[PET-MAD, on structures that it relaxed and DFT didn't] Hf3Mo2C4 [C2/m], (3 1 -2) slab (remark: on (31−2), nearest to Hf and Mo): barrier to splitting adsorbed N2 by a learned potential, which relaxed the structures = 0.42 eV, transition-state energy for splitting N2 by a learned potential, which relaxed the structures = -0.49 eV, energy of N2's fragments side by side by a learned potential, which relaxed the structures = -3.85 eV
[PET-MAD, on structures that it relaxed and DFT didn't] LaRhSi [P213], (2 1 0) slab (remark: on (210), nearest to Si): barrier to splitting adsorbed N2 by a learned potential, which relaxed the structures = 0.59 eV, energy of N2's fragments side by side by a learned potential, which relaxed the structures = -3.17 eV
[PET-MAD, on structures that it relaxed and DFT didn't] LaZnGa [P63mc], (10-12) surface (remark: on the Zn side of (10−12), nearest to Ga and Zn): barrier to splitting adsorbed N2 by a learned potential, which relaxed the structures = 0.77 eV, transition-state energy for splitting N2 by a learned potential, which relaxed the structures = -0.08 eV, energy of N2's fragments side by side by a learned potential, which relaxed the structures = -1.37 eV
[PET-MAD, on structures that it relaxed and DFT didn't] ZrWRu2P2 [P21/m], (1 1 -1) slab (remark: on (11−1), nearest to Ru and W): barrier to splitting adsorbed N2 by a learned potential, which relaxed the structures = 1.04 eV, transition-state energy for splitting N2 by a learned potential, which relaxed the structures = -0.81 eV, energy of N2's fragments side by side by a learned potential, which relaxed the structures = -1.99 eV